DFT results

At the r2SCAN+rVV10 level, the reaction [C2H5O]* + Ru(PhEt)(Et-chd) → [C2H5O]Ru(PhEt)* + Et-chd (Ru(PhEt)(Et-chd) = (1-ethyl-1,4-cyclohexadiene)(ethylbenzene)ruthenium) at a full inhibitor layer of ethanol (bound by EtOH → C2H5O* + ½ H2; 6.7 per nm²) on bare TiN(100) (1.78 nm² cell) (remark: not checked against measurements; from a constrained structure, not a true saddle; its electronic state is in doubt) shows an activation barrier from the adsorbed state of 5.89 eV.
According to ωB97M-V/C-PCM//B3LYP-D4, H₂PO₄⁻-promoted hydrolytic scission of the Si–N bond of the Si3N4 model cluster Si(OH)₃-NH₂ in water (3 further explicit waters, etchant at 1 mol/L, associative path) (remark: this method missed its lab check) has a reactant-complex free energy at 25 °C, referenced to the free reactants of 16.4 kJ mol⁻¹, a Gibbs energy change at 25 °C on going from the separated reactants to transition state 1 (Si-O formation accompanied by 2 H transfers) of 28.4 kJ mol⁻¹, a free energy of the adduct intermediate relative to the isolated reactants at 25 °C of -9.1 kJ mol⁻¹, a relative free energy of TS2 at 25 °C (Si-N cleavage, separated reactants taken as zero) of 2.1 kJ mol⁻¹ and a Gibbs free energy change from the separated reactants to the product complex at 25 °C of -53.6 kJ mol⁻¹.
According to RPBE on r2SCAN geometries, Ni-site Sb in amorphous Zr₆₁Ni₃₉ (mean over sites) (remark: the same calculation in r2SCAN missed its lab check; a learned potential made the glass; some hops differ from the host atom's; some hops end in hardly any well; only 2 sites gave a value; sites were chosen for an easy hop of the host's atom) has a vacancy-assisted diffusion activation energy measured from the Ni self-diffusion value (difference of migration barriers, less the binding to the vacancy) of -0.19 eV.
According to r2SCAN+rVV10, monoclinic (P21/c) Hf0.5Zr0.5O2 with Al on 12.5% of the cation sites and compensating vacancies on 3.12% of the O sites (clamped to the polar phase's (111) plane at +2% biaxial strain, in its own lowest orientation, one quasi-random Hf14Zr14Al4O62 cell) has a CN_eff(O) of 3.2 and a mean bond length of oxygen atoms of 2.087 Å.
According to r2SCAN-D4//ωB97X-D3(BJ), the gas-phase dissociative electron attachment e⁻ + GaHFCl → GaHF⁻ + Cl (remark: not checked against measurements) has a thermochemical threshold at 0 K of 2.69 eV.
At the B2GP-PLYP-D3(BJ)//ωB97X-D3(BJ) level, electron-impact cracking of BiBr₃ gas to BiBr₂⁺ + Br + 2e⁻ (remark: not checked against measurements) shows a thermochemical threshold at 0 K of 10.60 eV.
At the r2SCAN molecular dynamics level, the recoil ejection of Ge from the surface of p(2×2)-reconstructed clean Ge(100) with buckled dimers (kick along the outward normal to the Ge atom, which has 3 Ge-Ge bonds to the surface and is outermost, 1.28 nm² cell at 0 K, one trajectory after a recoil of 6.674 eV) shows a sphere-integrated magnetic moment on the Ge after 144.48 fs of 0.71 μ_B, a sphere-integrated magnetic moment on the Ge after 177.44 fs of 0.73 μ_B and a sphere-integrated magnetic moment on the Ge after 224.69 fs of 0.75 μ_B.
At the RPBE level, interstitial H at the coincidence interface of B20 CoSi(001) with O-terminated α-quartz SiO2(0001) (one solute atom per 1.54 nm², matched at 8:7 surface cells, rotated by 0°, SiO2 strained by 2.9% and 1.8%) (remark: the same calculation in r2SCAN missed its lab check; an idealized interface, with no sites tried inside the SiO2; the partner has distorted; the host has moments that may be an artifact; the interface was relaxed in a higher electronic state; the conductor would break within itself first; the fracture surfaces are metastable; the bare oxygen-rich face may have a lower form) shows a Rice-Wang change in work of separation per solute atom, solute on the CoSi fracture surface (negative if embrittling) of -0.10 eV.
At the r2SCAN+rVV10 level, the reaction BH3(g) → BH2* + H* (dissociative adsorption; BH2 goes to the Sn atom and H to the Ge atom) at the two atoms of one dimer (bare Ge and bare Sn) on clean Ge(001)-2×1 (2.56 nm² cell) (remark: not checked against measurements) shows an E_rxn (product vs. separated reactants) of -1.21 eV.
According to PBE0-D3(BJ)//ωB97X-D3(BJ), gaseous MnO(OH)2 (name: dihydroxooxomanganese) (remark: not checked against measurements) has a vertical ionisation energy (VIE) of 10.11 eV, an adiabatic electron affinity of 2.16 eV and a first VDE of the corresponding monoanion of 3.01 eV.
According to r2SCAN-D4/SMD//B3LYP-D4, the aqueous cleavage of the Si-O bond of Si(OH)3-OAl(OH)3⁻ (a cluster model of a silicate of Al) by OH⁻ (3 further explicit waters, etchant at 1 mol/L, associative path) (remark: this method missed its lab check; continuum solvation is poor at so high a charge; the metal has fewer neighbors than in many solids, so may react far more easily than its film; the metal may hold too few waters; forms with a further bridge, which can be much lower, were left out) has a Gibbs free energy barrier at 25 °C (largest rise from the reactants or any preceding minimum) of 73.8 kJ mol⁻¹ and a log10 of the Eyring rate constant per bond (s⁻¹) at 25 °C and 1 M etchant of -0.1.
At the scalar-relativistic r2SCAN level, a pair of neutral Ge and Nb atoms in vacuum (lowest electronic state found, spin-unrestricted) shows a net number of unpaired electrons at 1.3 Å of 3, a net number of unpaired electrons at 1.4 Å of 3, a net number of unpaired electrons at 1.5 Å of 3, a net number of unpaired electrons at 1.6 Å of 3, a net number of unpaired electrons at 1.8 Å of 3 and a net number of unpaired electrons at 2 Å of 3.
At the DFT (r2SCAN) level, an O atom (bonded to 1 In, 1 Ga and 1 Zn at 1.82 to 2.09 Å) (the higher in coupling of 2 such) in amorphous InGaZnO4 of low density (5.24 g/cm³) (defect-free, quenched sample 5) (remark: such values missed their lab check; a learned potential made the glass; the sign means little, as η is near 1) shows an electric quadrupole coupling constant C_Q of the O-17 nucleus of 5.49 MHz and an EFG asymmetry parameter η of 0.93.
At the LDA + Landauer transport level, Co at the Σ27 (115)[1-10] symmetric tilt grain boundary in fcc Cu (substituting for Cu, 3.01 solute atoms per nm²) (remark: the same calculation in r2SCAN missed its lab check on pure metals' clean boundaries; may depend on the cell's size; the solute hardly binds there; the solute's site lies off the boundary plane; the functionals differ widely on the added resistance; what a magnetic solute adds depends strongly on the functional; may not be converged; the boundary changed form in its last relaxation) shows a RA_↑ of 0.265 fΩ m² and a spin-down resistance-area product of 0.753 fΩ m².
According to r2SCAN+rVV10//rev-vdW-DF2, *N(CH₃)₃ → *CH₃N(CH₂)CH₃ + *H on the Al/Co-terminated CoAl(110) facet (remark: not checked against measurements; the slab's lower magnetic state isn't used) has a ΔE_rxn (species adsorbed separately) of -0.64 eV.
At the transition-state theory on HSE06-D3(BJ)//r2SCAN+rVV10 level, the reaction [C4H9O3P]H* + Mo(NtBu)2(NMe2)2 → [C4H9O3P]Mo(NtBu)2(NMe2)* + HNMe2 (Mo(NtBu)2(NMe2)2 = bis(tert-butylimido)bis(dimethylamido)molybdenum) at a full inhibitor layer of butylphosphonic acid (bound by BuPO3H2 + OH* → PC4H10O3* + H2O; 3.4 per nm²) on amorphous SiO₂ with 4.1 OH per 100 Å² of surface (1.45 nm² cell, gas at 10 Pa) (remark: not checked against measurements; from a constrained structure, not a true saddle; one patch of a glass that a learned potential made; the slab has a lower form; with estimated vibrations) shows a log k (base 10, k in s⁻¹) for the surface reaction from the adsorbed state at 250 °C of 7.9 and a log10 γ (γ = reaction probability per collision) at 250 °C of -5.3.
At the DFT (r2SCAN) level, the P-H pair (P_C–Hᵢ) in 4H-SiC (No. 186) (4H polytype, charge 0, Cs symmetry, atom: the defect's H, with 3 Si as neighbours) shows a highest local vibrational mode (LVM) frequency with only this atom allowed to move of 1992 cm⁻¹, a second-highest vibrational wavenumber from the single-atom partial Hessian (all other atoms frozen) of 1425 cm⁻¹ and an Einstein-oscillator wavenumber ν̃_E for one atom vibrating along its axis of smallest force constant in an otherwise rigid lattice of 1313 cm⁻¹.
According to HSE06 ΔSCF on r2SCAN geometries, an In atom (with a share of the trapped electrons; neighbours O at 2.15, 2.17, 2.18, 2.22 and 2.29 Å; nearest metal In at 2.94 Å; 1.89 Å from the defect) at an O vacancy holding one H (charge -1; as H on metal; the missing O was bonded to 2 In and 2 Zn; nearest metals In at 1.6 Å, In at 1.9 Å, In at 2.5 Å, Zn at 2.5 Å and Zn at 2.8 Å) in non-crystalline In–Ga–Zn oxide with [In]:[Ga]:[Zn] = 5:1:6 (remark: not checked against measurements; a learned potential made the glass; it may ionize in a larger cell; metals trap two of the electrons, and in HSE06 such forms are almost never as stable as charge +1; includes a lasting rearrangement of the glass; without the cell's charged background, about 0.2 eV higher per unit of positive charge) has a XPS chemical shift ΔE_b of the In 3d level relative to its mean in the defect-free film of -0.60 eV.
At the DFT-PBEsol level, Sn at the Cu(111)/TaN(0001) coincidence interface with Ta-terminated WC-type TaN (one solute atom per 0.66 nm², matched at 4:3 surface cells, rotated by 30°, TaN strained by -0.6% and -0.6%) (remark: the same calculation in r2SCAN missed its lab check; an idealized interface, with no sites tried inside the TaN; the conductor would break within itself first) shows a Rice-Wang change in work of separation per solute atom, solute on the TaN fracture surface (negative if embrittling) of -1.23 eV.
At the HISS level, the F_O defect in a-In-Ga-O (In/Ga = 1/5) (at an O site originally bonded to Ga at 1.91 Å, Ga at 2.06 Å, Ga at 2.07 Å, In at 2.33 Å) (remark: a learned potential made the glass; not checked against measurements; one site in one model) shows an E_c − ε(1+/1-) of -0.43 eV.
At the harmonic transition-state theory on r2SCAN+rVV10//rev-vdW-DF2 level, the reaction Rh(acac)(CO)2* + O* → Rh(acac)(CO)* + CO2* on Rh(111) precovered with 5.1 O per nm² (1.57 nm² cell, acac: acetylacetonate) (remark: the same calculation in rev-vdW-DF2 missed its lab check on clean surfaces' barriers; the barrier may be too low, as DFT didn't follow the whole path; DFT didn't follow the whole path; the slab's lower magnetic state isn't used; may be too fast, as any rise to the separated fragments isn't counted) shows a log10 k_fwd (s⁻¹ per site, unit coverages) at 200 °C of -1.3, a log10 k_fwd (s⁻¹ per site, unit coverages) at 300 °C of 1.2 and a log10 k_fwd (s⁻¹ per site, unit coverages) at 400 °C of 3.0.
According to r2SCAN+rVV10//rev-vdW-DF2, the reaction CH3CH2CH3* → CH3CH2CH2* + H* on Si-terminated MnP-type RhSi(011) (axes b < a < c) (remark: the same calculation in rev-vdW-DF2 missed its lab check) has an activation energy (E_a) relative to the adsorbed reactant state of 1.13 eV and a transition-state energy referenced to the vapour-phase reactant of 0.72 eV.
According to r2SCAN+rVV10, the reaction H(g) → H(surface) on Ir(100) slab, initially bare, with H surface coverage of 10.2 atoms per square nanometre (1.18 nm² cell) (remark: this method missed its lab check) has an average ΔE of reaction over the coverage range from zero to the present coverage of -3.15 eV.
At the ωB97M-V//ωB97X-D3(BJ) level, the gas-phase dissociative electron attachment e⁻ + Mo(iPrCp)2H2 → Mo(iPrCp)2H + H⁻ (remark: not checked against measurements) shows a thermochemical threshold at 0 K of 2.01 eV.